r2SCAN+rVV10 run on hexagonal WN(10-10) covered by cubic RuAl(110), coincidence cell 3 finished: work of separation = 2.82 J/m², shortest distance across = 1.98 Å, contact potential = -0.256 eV
r2SCAN+rVV10 run on cubic Th3P4(100) covered by rock-salt NbN(100) (remark: this method failed a lab check: work of separation) finished: work of separation = 1.30 J/m²
r2SCAN+rVV10 run on cubic BaSnO3(110) covered by ferroelectric orthorhombic HfO2(110) finished: work of separation = 2.25 J/m², shortest distance across = 1.98 Å, interface dipole = -0.486 eV
r2SCAN+rVV10 with HSE06 band edges run on orthorhombic GeS(001)/tetragonal Ba4Sb2O(001) heterojunction finished: valence offset (film less substrate) = -1.43 eV, conduction offset (film less substrate) = -0.701 eV
r2SCAN+rVV10 run on monoclinic BiVO4(010) covered by orthorhombic antiperovskite Ba3GeO(010) finished: work of separation = 1.21 J/m², shortest distance across = 2.13 Å, interface dipole = -2.69 eV
r2SCAN+rVV10 run on film of Hf(0001) on Hf-ended SrHfO3(101) (remark: this method failed a lab check: a work of adhesion's change between two substrates) finished: work of separation = 2.03 J/m², work of adhesion (at most twice the metal's surface energy) = 2.03 J/m², contact angle = 93.5 degrees
r2SCAN+rVV10 run on pyrochlore Bi2Ru2O7(110) covered by FeB-type ZrGe(010) finished: work of separation = 3.03 J/m², shortest distance across = 1.98 Å, contact potential = -0.785 eV
r2SCAN+rVV10 with HSE06 band edges run on face-centered cubic Pd(110) on a trigonal SrMg2As2(0001) substrate (remark: this method failed a lab check: a barrier's change between two metals on one substrate) finished: electron barrier = 1.13 eV, hole barrier = 0.726 eV